Simulation summary

hybrid DFT (HSE06) gives orthorhombic Ni5Ru(010) (Pmmn, orthorhombic) (15.0 Å film) (remark: doubtful: it includes the strain energy of another functional's geometry) a surface energy σ of 1.77 J/m^2. hybrid DFT (HSE06) gives Cs on the Rb site (CsRb) (site 3 of 3) in monoclinic KRb3Sn2Zn2 (Pm, monoclinic) (1 in 12) a calculated width of the largest electronic gap close to EF of 0.793 eV and a calculated electronic gap between occupied and empty levels of 0.793 eV.